harmonic transition-state theory on r2SCAN+rVV10//rev-vdW-DF2 predicts that CH₃CCCCH* → CH₂CCCCH* + H* on Mo(110) (remark: the same calculation in rev-vdW-DF2 missed its lab check on barriers) has a 200 °C forward rate constant, log10(k/s⁻¹) of 7.3, a 300 °C forward rate constant, log10(k/s⁻¹) of 8.3, a 400 °C forward rate constant, log10(k/s⁻¹) of 9.0, a common logarithm of the rate constant of the back reaction in s⁻¹ per site, at 300 °C and unit coverages of 7.4 and a log10 of the reaction probability per incident gas molecule at 300 °C of 0.0.
harmonic transition-state theory on r2SCAN+rVV10//rev-vdW-DF2 predicts that the reaction CH2CCHC* + O* → CHCCHC* + OH* on Ru(0001) (remark: the same calculation in rev-vdW-DF2 missed its lab check on barriers) has a log10(k_f/s⁻¹) at 200 °C, per site at unit coverages of -2.4, a log10(k_f/s⁻¹) at 300 °C, per site at unit coverages of 0.4, a log10(k_f/s⁻¹) at 400 °C, per site at unit coverages of 2.3 and a common logarithm of the rate constant of the back reaction in s⁻¹ per site, at 300 °C and unit coverages of 3.5.